Rb5O2Cl (space group I4/mcm) / r2SCAN+rVV10 / average electron effective mass 0.42 m_e
Ba6W2ON6 (space group R-3) / r²SCAN / average electron effective mass 1.80 m_e
Rb2PdS2 (space group Immm) / r2SCAN+rVV10 / average electron effective mass 0.95 m_e
C6H6BrN5 (space group P21) / r2SCAN+rVV10 / average electron effective mass 7.60 m_e
C8H12CoN2O4S (space group Pmc21) / r2SCAN+rVV10 / average electron effective mass 33.00 m_e
Er2CuGe4O12 (space group P-1) / r²SCAN / average electron effective mass 8.60 m_e
Ag2BeSiTe4 (space group I-4) / r2SCAN+rVV10 / average electron effective mass 0.34 m_e
KSmIn2I6 (space group R3) / r2SCAN+rVV10 / average electron effective mass 2.60 m_e
CdBeTe2 (space group Cm) / r2SCAN+rVV10 / average electron effective mass 0.32 m_e
MnGe2F6 (space group P21/c) / r2SCAN+U / average electron effective mass 1.40 m_e
BaSnGeO5 (space group C2/c) / r²SCAN / average electron effective mass 0.36 m_e
C10H12Cl2O4 (space group P21/c) / r2SCAN+rVV10 / average electron effective mass 4.10 m_e
Cs2Ag2ZrTe4 (space group C222) / r2SCAN+rVV10 / average electron effective mass 0.63 m_e
La2MnN3 (space group Immm) / r²SCAN / average electron effective mass 0.93 m_e
ZnGaAlTe2Se2 (space group C2) / r2SCAN+rVV10 / average electron effective mass 0.35 m_e
Na2PdSeS (space group Cmc21) / r²SCAN / average electron effective mass 0.63 m_e
Mn(OH)Br (space group C2/m) / r2SCAN+U+rVV10 / average electron effective mass 0.33 m_e
SrCa2VCl8 (space group P2/m) / r2SCAN+U+rVV10 / average electron effective mass 14.00 m_e
C14H19NO3S (space group P-1) / r2SCAN+rVV10 / average electron effective mass 15.00 m_e
K3DyY2O6 (space group C2/m) / r²SCAN / average electron effective mass 0.69 m_e
Ca3Pm2UN6 (space group C2/m) / r²SCAN / average electron effective mass 3.20 m_e
Cs2LiLuAs2 (space group Ibam) / r2SCAN+rVV10 / average electron effective mass 0.57 m_e
BaHg(SeO4)2 (space group R-3) / r²SCAN / average electron effective mass 0.51 m_e
KTl4I5 (space group Immm) / r2SCAN+rVV10 / average electron effective mass 0.48 m_e